Calculated properties

## hydroxylated (001) face of monoclinic-phase ZrO₂ bearing 7.5 bridging OH groups per square nanometer, surface O atom (bonded to 2 Zr, and to Al of the adsorbate; 0.2 Å below the adsorbate-free surface's top heavy atom) beside the adsorbed product of the step O-H* + AlMe2(OiPr) → O-AlMe(OiPr)* + CH4, surface coverage 0.93 nm⁻²
r2SCAN+rVV10 results
remark: the product may have lower forms
length of the shortest oxygen–zirconium bond: 2.06 angstrom
maximum O–Zr bond length: 2.15 angstrom
r(O_surf–Al_ads): 1.84 angstrom